Within PBEsol, beta-BaCu2S2 (-3% biaxial strain in the (001) plane) (remark: doubtful) is found to have a mean in-plane stress, positive in tension of -4.721 GPa.
graphite (C) (P63/mmc) (-1.2% biaxial strain in the (0001) plane) was studied in rev-vdW-DF2, where its mean in-plane stress, positive in tension equals -15.91 GPa.
Within PBEsol, AlGaP2 (P-4m2) (+3.6% biaxial strain in the (110) plane, other dimensions held) (remark: doubtful) is found to have a mean in-plane stress, positive in tension of 6.017 GPa.
zinc-blende SZn (+2% biaxial strain in the (001) plane) was studied in PBEsol (remark: doubtful), where its mean in-plane stress, positive in tension equals 1.766 GPa.
rhombohedral perovskite KNbO3 (-0.75% biaxial strain in the (0001) plane) was studied in RPBE, where its mean in-plane stress, positive in tension equals -1.573 GPa.
Within PBEsol, GaBPSb (P3m1) (+4.5% biaxial strain in the (0001) plane) (remark: doubtful) is found to have a mean in-plane stress, positive in tension of 8.623 GPa.
Within PBE, zinc-blende ZnSe (F-43m) (+0.8% biaxial strain in the (001) plane) (remark: doubtful) is found to have a mean in-plane stress, positive in tension of 0.576 GPa.